First-principles data

amorphous SiO₂ surface bearing 1.4 free OH groups per square nanometer, etch step (*O)2Si(OH)2 + H2O(g) → (*O)Si(OH)3 + *OH (H2O breaking the Si-O back bond, with a neighbouring group of the surface as the proton's relay; once the site has reacted with 1 H2O), at the Si that starts bonded to O at 1.61, O at 1.63, O at 1.63 and O at 1.64 Å, whose 1.63 Å bond breaks, 1.45 nm² cell by HSE06-D3(BJ)//r2SCAN+rVV10 (remark: not checked against measurements; one patch of a glass that a learned potential made; one site of one small amorphous model; the surface is metastable, as it has a lower form) -> initial-state adsorption energy Ead (negative for binding) -0.66 eV, reaction energy at the most favourable site found (product relative to separated reactants) -0.67 eV